Calculations on orthorhombic intermetallic Y2AuSn in Amm2, #38 with r2SCAN yield an elastic stiffness constant C11 of 125 GPa, an elastic stiffness constant C12 of 65.6 GPa, an elastic stiffness constant C13 of 54.4 GPa, an elastic stiffness constant C22 of 108 GPa, an elastic stiffness constant C23 of 42.2 GPa and an elastic stiffness constant C33 of 150 GPa.
Calculations on orthorhombic thallium silver fluoride TlAgF4 in Cmmm, #65 with r2SCAN yield a r²SCAN bandgap excluding SOC of 0.21 eV.
Calculations on Co5Ir in Pmmn with r2SCAN yield a magnetization M of 1.74 Bohr magnetons per atom.
With r2SCAN, we obtain for triclinic intermetallic Mg2In in P-1, #2 a real permittivity ε′ at 633 nm of -36 and an Im(ε) at 633 nm of 20.
Calculations on PtPb2 in I4/mcm with r2SCAN yield a mean Bader effective charge QB of Pt of -0.75 e and a mean Bader effective charge QB of Pb of 0.38 e.
With r2SCAN, we obtain for tetragonal intermetallic Ta4MoRh in P4/mmm, #123 a spectral extent of optical hyperbolicity of 0.00 eV and a mean imaginary dielectric constant ε₂ due to interband transitions at wavelengths of 800 to 2500 nm of 49.
With HSE06, we obtain for monoclinic sodium yttrium pyrophosphate in P2_1, #4 a theoretical energy gap of 7.28 eV.
With r2SCAN+rVV10, we obtain for triclinic lithium silver protactinium chloride Li2AgPaCl8 in P-1, #2 a ΔEf of -1.86 eV/atom.
Calculations on orthorhombic yttrium ruthenium boride Y3RuB7 in Cmcm, #63 with r2SCAN yield a cell volume per atom of 11.7 Å³/atom.
With r2SCAN, we obtain for hexagonal divanadium nitride a bulk modulus K of 287 GPa.
Calculations on triclinic La2FeGeO6 in P-1, #2 with HSE06 yield a size of the largest magnetic moment inside any iron atomic sphere of 3.41 Bohr magnetons.
Calculations on cubic intermetallic NbCoRuSn in F-43m, #216 with r2SCAN yield an effective mass of electrons of 0.38 m_0.
Calculations on monoclinic Ta2V4C3As3 in C2/c, #15 with r2SCAN yield a principal EFG component Vzz at the Ta site of -0.80 ×10²¹ V/m², a Ta quadrupolar asymmetry parameter ηQ of 0.90, a magnitude of the Ta quadrupole coupling constant of 61.0 MHz and a highest NQR transition frequency for Ta of 11.9 MHz.
Calculations on orthorhombic CmPoCl in Pnma, #62 with r2SCAN+rVV10 yield a ΔEf of -1.85 eV/atom.
Calculations on monoclinic EuI2·2H2O in C2/c, #15 with r2SCAN+U yield an average spin moment ms per Eu site including the moments it induces of 6.99 Bohr magnetons.
Calculations on RbKNa2Br4 in P2/m with r2SCAN+rVV10 yield a cell volume per atom of 31.2 Å³/atom.
Calculations on tetragonal Ag5SF4 in I4/m, #87 with r2SCAN yield a R at λ = 450 nm of 13 %, a R at λ = 550 nm of 13 %, a R at λ = 633 nm of 11 % and a R at λ = 650 nm of 11 %.
With r2SCAN, we obtain for orthorhombic intermetallic La3PtCu3 in Imm2, #44 a mean Bader effective charge QB of La of 1.33 e, a mean Bader effective charge QB of Pt of -1.45 e and a mean Bader effective charge QB of Cu of -0.84 e.
With r2SCAN+rVV10, we obtain for monoclinic Tl2MnSb2S6 in C2/m, #12 a ΔEf of -0.45 eV/atom.
With r2SCAN+U, we obtain for CaMnTeO6 in P312 a Mn 3d orbital occupancy per atom of 4.8, a mean energy of the filled manganese 3d states measured from the valence band edge of -3.38 eV, a Te 5s orbital occupancy per atom of 0.7, a mean energy of the filled tellurium 5s states measured from the valence band edge of -8.87 eV, a Te 5p orbital occupancy per atom of 1.2 and a mean energy of the filled tellurium 5p states measured from the valence band edge of -4.99 eV.
Calculations on tetragonal intermetallic FeNi2Pt in P4/mmm, #123 with r2SCAN yield an interband contribution to ε2 at 3 eV of 14 and an interband contribution to ε2 at 5 eV of 6.1.
Calculations on Sr2MnRh3Ge4 in P-4m2 with r2SCAN yield a shear modulus G of 30.1 GPa, a Young's modulus of elasticity of 81.8 GPa, a Poisson's ratio of 0.36, a theoretical density of 7.21 g/cm³, a bulk modulus of 96.1 GPa and an AU of 1.2.
Calculations on Tl4PbCdO8 in R3m with r2SCAN yield a DOS(EF) of 0.046 per eV per atom.
With r2SCAN, we obtain for CeMgPt in P-62m a ρλ along the worst axis of 22.3 ×10⁻¹⁶ Ω m² and a degree of spin polarization of the current of -19 %.